Simulation summary

Calculations on amorphous Ge86Ti14 oxide with r2SCAN+rVV10 (remark: a learned potential made the glass; this method failed its lab check; its conductivities tend to be low) yield an Allen–Feldman κ at 600 K of 0.675 W/(m·K).
With r2SCAN+rVV10, we obtain for non-crystalline Si38.6O30.1N31.3 (remark: a learned potential made the glass; this method failed its lab check; its conductivities tend to be low) an Allen–Feldman κ at 100 K of 0.440 W/(m·K), an Allen–Feldman κ at 150 K of 0.683 W/(m·K), an Allen–Feldman κ at 200 K of 0.867 W/(m·K), an Allen–Feldman κ at 250 K of 1.01 W/(m·K), an Allen–Feldman κ at 400 K of 1.26 W/(m·K) and an Allen–Feldman κ at 500 K of 1.35 W/(m·K).
Calculations on non-crystalline Si28.4P4.2O67.4 with r2SCAN+rVV10 (remark: a learned potential made the glass; the cells have voids; this method failed its lab check; its conductivities tend to be low) yield an Allen–Feldman κ at 600 K of 1.04 W/(m·K).
With r2SCAN+rVV10, we obtain for non-crystalline antimony-tellurium (47 at.% Sb and 53 at.% Te) (remark: a learned potential made the glass; this method failed its lab check; its conductivities tend to be low) an Allen–Feldman κ at 100 K of 0.148 W/(m·K), an Allen–Feldman κ at 150 K of 0.154 W/(m·K), an Allen–Feldman κ at 200 K of 0.156 W/(m·K), an Allen–Feldman κ at 250 K of 0.157 W/(m·K), an Allen–Feldman κ at 400 K of 0.159 W/(m·K) and an Allen–Feldman κ at 500 K of 0.159 W/(m·K).